DFT-PBE run on yttrium gallium scandium nitride YGaSc4N6 (space group P2/m, monoclinic), superlattice period 1 + 1 finished: mean bond length at the Y site for 6-fold coordination = 2.343 Å, mean bond length at the Ga site for 6-fold coordination = 2.280 Å